Crystal & Symmetry & Functional & Remark & Result \\
\hline
CsTi9AlSn2Bi4 & P-6m2, hexagonal & r²SCAN+rVV10 & the magnetic order is undecided & highest magnetic moment on any atom 0.54 μB; μ_0M_s 0.01 T; unsigned degree of spin polarisation at EF 10 % \\
TlAt & Cmcm, orthorhombic & HSE06+D3 & - & calculated smallest direct band-gap energy Eg,dir 1.92 eV; mass per unit volume 8.94 g/cm³ \\
W2Co3Ru3 & P-6m2, hexagonal & r²SCAN & - & bulk modulus 267 GPa \\
Ba2Cu2ThS5 & C2/m, monoclinic & r²SCAN & - & formation energy per atom -1.82 eV per atom \\